First-principles data

When a Nb atom occupying a Co lattice site in CsCl-type CoSi (substitution level 1/16) is calculated with r²SCAN (remark: doubtful), the substitution energy is 1.21 eV.